Crystal; Space group; Functional; Density [g/cm³]; Energy above competing phases [meV/atom]; Cohesive energy [eV/atom]; States at Fermi level [per eV per atom]
CdPt2Ru3O12; Cmmm; r2SCAN; 8.30; 71; 4.55; 0.46